the gas-phase reaction ZnEtCl → ZnHCl + C2H4 was studied in r²SCAN-D4//PBE0-D3(BJ) (remark: not checked against measurements), where its reaction enthalpy change, ΔH_rxn (298 K) equals 112.8 kJ/mol.
Within ωB97M-V//ωB97X-D3(BJ), the gas-phase protolysis Rh(acac)3 + HI → Rh(acac)2I + Hacac (Hacac: acetylacetone (enol), acac: acetylacetonate) (remark: this method missed its lab check on transition metals' reaction enthalpies) is found to have an enthalpy change from reactants to products at 298 K of 31.4 kJ/mol, a Gibbs free energy change for the reaction at 100 °C and 1 bar of 11.4 kJ/mol, a Gibbs free energy change for the reaction at 200 °C and 1 bar of 5.6 kJ/mol, a Gibbs free energy change for the reaction at 300 °C and 1 bar of -0.2 kJ/mol and a Gibbs free energy change for the reaction at 400 °C and 1 bar of -5.9 kJ/mol.
Within ωB97M(2)//PBE0-D3(BJ), the gas-phase reaction Si(nPr)(OMe)3 → SiH(nPr)(OMe)2 + HCHO (remark: not checked against measurements) is found to have a reaction enthalpy change, ΔH_rxn (298 K) of 202.4 kJ/mol.
Within r²SCAN-D4//PBE0-D3(BJ), the gas-phase reaction GaEt → GaH + C2H4 (remark: not checked against measurements) is found to have a reaction enthalpy change, ΔH_rxn (298 K) of 122.3 kJ/mol.